At the HSE12s level, the (100) surface of ScCuSe2 (C2/m) (12.5 Å film) shows a calculated electronic band gap of 1.7 eV.

At the N12 level, PbCd$_3$S$_4$ (Cm, monoclinic) shows a bulk modulus B$_0$ of 34 GPa.